The W interstitial in diamond cubic silicon [No. 227] (spin magnetic moments of 1 and 0 μB in charge states +1 and 0, respectively) was studied in HSE, where its (+1/0) level relative to the valence band maximum equals 0.36 eV and its (+1/0) level's depth below the conduction band minimum equals 0.78 eV. Experimentally, Si (Fd-3m) has a defect level above the valence band of 0.4 eV (for W, donor, probably interstitial) and a defect level above the valence band of 0.4 eV (for W, donor, interstitial W, DLTS).